Computed values

## reaction Sc(MeCp)3* → Sc(MeCp)2* + (MeCp)* on Al/Sc-terminated Al3Sc(111) precovered with 6.9 H per nm², lateral cell area: 2.03 nm²
RPBE//rev-vdW-DF2 results
remark: the surface itself rearranges; the barrier may be too high, as the path starts above the reactants' lowest state; the search may have missed a lower arrangement of the layer; no saddle was found on the path; the reactant is unbound in this method, so this means little
ΔE_max of the proposed path vs. adsorbed reactant: 0.68 eV

## reaction Rh(C2H4)2(acac)* → Rh(C2H4)(acac)* + C2H4* on Rh(111) precovered with 10.2 Si per nm², 1.57 nm² cell, acac: acetylacetonate
rev-vdW-DF2 results
remark: this method missed its lab check on clean surfaces' barriers; the surface itself rearranges; a bond is so stretched that an adsorbate may be little more than its pieces; an adsorbed state may be short-lived; no saddle was found on the path; further bonds break past the saddle
ΔE_max of the proposed path vs. adsorbed reactant: 0.63 eV

## decomposition of surface-bound Al(C₂H₅)₂F to surface-bound Al(C₂H₅)F and C₂H₅ on aluminum-terminated NiAl(100)
rev-vdW-DF2 results
remark: this method missed its lab check; no saddle, as the path falls straight to the products; the top lies below the separated reactants or products
ΔE_max of the proposed path vs. adsorbed reactant: -0.03 eV
apparent barrier along the proposed path, referenced to the gas-phase reactant: -2.15 eV

## surface reaction MoBr₄_ads → MoBr₃_ads + Br_ads on Mo(110) with 10.7 × 10¹⁴ cm⁻² of preadsorbed Si, lateral cell area: 1.12 nm²
optB88-vdW//rev-vdW-DF2 results
remark: the same calculation in rev-vdW-DF2 missed its lab check on clean surfaces' barriers; no saddle was found on the path
ΔE_max of the proposed path vs. adsorbed reactant: 0.10 eV
apparent barrier along the proposed path, referenced to the gas-phase reactant: -2.35 eV